r2SCAN-L predicts that neutral C on the N site (C_N) in CrTiCN in #2 (pure-element reservoirs, 32-atom supercell) (remark: doubtful: it includes the strain energy of another functional's geometry) has a defect formation energy of 2.54 eV.

HSE06+D3(BJ) predicts that a neutral W vacancy (site 3 of 3) in W3VS7Te in P3m1 (36-atom cell, from the pure elements) (remark: doubtful: it includes the strain energy of another functional's geometry) has a defect formation energy of 6.61 eV.

PBEsol predicts that a neutral La vacancy (V_La) (site 3 of 3) in La3Ti4O12 (lanthanum titanium oxide) in #38 (pure-element reservoirs, 38-atom supercell) has a defect formation energy of 6.44 eV.

mBEEF predicts that neutral Al on the P site (Al_P) (4-fold site) in La2Ni4AlP3 (lanthanum nickel aluminum phosphide) in #115 (pure-element reservoirs, 30-atom supercell) (remark: doubtful: it includes the strain energy of another functional's geometry) has a defect formation energy of 0.38 eV.

r²SCAN gives a neutral P vacancy (V_P) (site 2 of 4) in B7P4AsSb2 in #8 (pure-element reservoirs, 28-atom supercell) (remark: doubtful: the cell, or its vacuum, may be too small for this result) a defect formation energy of 5.93 eV.

PET-MAD-S 1.6 (machine-learned potential) gives neutral Sc on the Pd site (Sc_Pd) (next to 8 Pd and 4 Sc) in intermetallic LaScPd6 in #123 (pure-element reservoirs, 32-atom supercell) a defect formation energy of -0.47 eV.

HSE06 gives a neutral O vacancy (V_O) in CdFe2O4 (cadmium ferrite) in #141 (pure-element reservoirs, 28-atom supercell) (remark: doubtful: it includes the strain energy of another functional's geometry) a defect formation energy of 3.71 eV.

HSE06 predicts that the neutral Zr self-interstitial (Zr_i) in intermetallic Hf3ZrIn3 in #176 (pure-element reservoirs, 28-atom supercell) (remark: doubtful: it includes the strain energy of another functional's geometry) has a defect formation energy of 4.26 eV.

PET-MAD-S 1.6 (machine-learned potential) gives a neutral He interstitial in LaGe3 in R-3m (48-atom cell, Ge-rich) a defect formation energy of 2.03 eV.

HSE06 predicts that a neutral Al-on-Cu antisite in Pt2CuAl6 in Immm (36-atom cell, from the pure elements) (remark: doubtful: it includes the strain energy of another functional's geometry) has a defect formation energy of 0.57 eV.

MS-PBEl gives a neutral S vacancy (V_S) (site 2 of 3) in Ti3InS6 (titanium indium sulfide) in #164 (pure-element reservoirs, 30-atom supercell) (remark: doubtful: it includes the strain energy of another functional's geometry) a defect formation energy of 2.10 eV.

LDA predicts that neutral Al on the Ga site (Al_Ga) (site 1 of 2) in InGa2Al5P8 (indium gallium aluminum phosphide) in #6 (pure-element reservoirs, 32-atom supercell) (remark: doubtful: it includes the strain energy of another functional's geometry) has a defect formation energy of -0.42 eV.

HSE06 gives a neutral Cu vacancy (V_Cu) in intermetallic Au2CuSn3 in #149 (pure-element reservoirs, 36-atom supercell) (remark: doubtful: it includes the strain energy of another functional's geometry) a defect formation energy of 0.38 eV.

HSE06 gives a neutral Sb vacancy (V_Sb) (site 2 of 5) in Ga6PSb5 in #6 (pure-element reservoirs, 24-atom supercell) (remark: doubtful: it includes the strain energy of another functional's geometry) a defect formation energy of 2.88 eV.

r2SCAN+rVV10 predicts that a neutral B interstitial defect (B_i) in intermetallic WRh7 in #225 (Rh-rich environment, 32 atoms per supercell) (remark: doubtful: it includes the strain energy of another functional's geometry) has a defect formation energy of 0.03 eV.

r2SCAN+SOC gives a neutral Al vacancy (V_Al) (site 3 of 3) in intermetallic Ba2MgGa3Al4 in #115 (pure-element reservoirs, 30-atom supercell) (remark: doubtful: it includes the strain energy of another functional's geometry) a defect formation energy of 0.61 eV.

r2SCAN+rVV10 gives the neutral Ca self-interstitial (Ca_i) in intermetallic Ca3Mg4La in #123 (pure-element reservoirs, 32-atom supercell) a defect formation energy of 2.03 eV.

r2SCAN+D3(BJ)-ATM predicts that a neutral Si vacancy (site 6 of 9) in GeSi9C2 in Pmm2 (48-atom cell, from the pure elements) has a defect formation energy of 2.13 eV.

PET-OMAD-S (machine-learned potential) predicts that a neutral In vacancy (V_In) (4-fold site) in intermetallic BaIrPdIn2 in #129 (pure-element reservoirs, 30-atom supercell) has a defect formation energy of 2.62 eV.

HSE06 predicts that a neutral Cu vacancy (V_Cu) in intermetallic TiRhCuSn in #216 (pure-element reservoirs, 32-atom supercell) (remark: doubtful: it includes the strain energy of another functional's geometry) has a defect formation energy of 0.00 eV.

HSE06 predicts that a neutral K vacancy (site 2 of 3) in CsK3Au2Sb2 in Pm (32-atom cell, from the pure elements) (remark: doubtful: it includes the strain energy of another functional's geometry) has a defect formation energy of 1.37 eV.

r2SCAN+rVV10 predicts that neutral Sn on the Bi site (Sn_Bi) in intermetallic La3Sn4Bi in #140 (pure-element reservoirs, 32-atom supercell) (remark: doubtful: it includes the strain energy of another functional's geometry) has a defect formation energy of 0.36 eV.

r²SCAN gives a neutral Al vacancy (V_Al) in intermetallic CaIrGaAl in #160 (pure-element reservoirs, 52-atom supercell) a defect formation energy of 2.46 eV.

AM05 gives neutral Ru on the Ir site (Ru_Ir) in RuIr3O8 (ruthenium iridium oxide) in #148 (pure-element reservoirs, 24-atom supercell) (remark: doubtful: it includes the strain energy of another functional's geometry) a defect formation energy of -0.89 eV.

PBEsol predicts that neutral Ag on the Ir site (Ag_Ir) in intermetallic MgIrAgIn in #216 (pure-element reservoirs, 32-atom supercell) (remark: doubtful) has a defect formation energy of 0.09 eV.

PBEsol gives a neutral Se vacancy (V_Se) (3-fold site) in Cs2Li2ThSe4 (cesium lithium thorium selenide) in #12 (pure-element reservoirs, 27-atom supercell) a defect formation energy of 4.62 eV.

HSE06 predicts that a neutral Ag interstitial in AuAg12Sn6 in R-3 (38-atom cell, from the pure elements) (remark: doubtful: it includes the strain energy of another functional's geometry) has a defect formation energy of -0.02 eV.

mBEEF gives a neutral Al-on-Hf antisite in HfCoAl5 in P4/mmm (28-atom cell, from the pure elements) a defect formation energy of 2.23 eV.

LDA gives neutral Al on the P site (Al_P) (site 5 of 6) in In6AlP6Sb in #160 (pure-element reservoirs, 42-atom supercell) (remark: doubtful: it includes the strain energy of another functional's geometry) a defect formation energy of 2.26 eV.

PBEsol gives the neutral Li self-interstitial (Li_i) in LiIrPb2O6 (lithium iridium lead oxide) in #146 (pure-element reservoirs, 30-atom supercell) a defect formation energy of -2.11 eV.

r²SCAN predicts that a neutral Si vacancy (V_Si) (site 4 of 4) in TiSi4C5 in #8 (pure-element reservoirs, 30-atom supercell) has a defect formation energy of 7.85 eV.

r2SCAN+D3(BJ) predicts that a neutral vanadium vacancy (Vac_V) in TiVO3 (titanium vanadium oxide) in #155 (pure-element reservoirs, 40-atom supercell) has a defect formation energy of 2.63 eV.